First-principles data

Within rMS-RPBEl, Au3 Mo1 [P6$_{3}$/mmc] is found to have a formation energy of 0.33 eV per atom.